Compound  Case  Functional  Remark  Initial-state In 1s binding-energy shift (relative to its element's mean in the defect-free film) [eV]  Initial-state In 1s binding-energy shift (relative to the same atom without the defect) [eV]
amorphous In-Ga oxide (In:Ga = 1:1)  In atom (bonded to 6 O; 3.98 Å from the defect) at an O vacancy (charge +2; the missing O was bonded to 2 In and 1 Ga; nearest metals In at 2.1 Å, Ga at 2.5 Å, In at 2.6 Å, In at 3.2 Å and In at 3.3 Å)  r²SCAN  not checked against measurements; a learned potential made the glass; includes a lasting rearrangement of the glass; without the cell's charged background, about 0.2 eV higher per unit of positive charge; with the core hole its sign may differ  -0.22  -0.11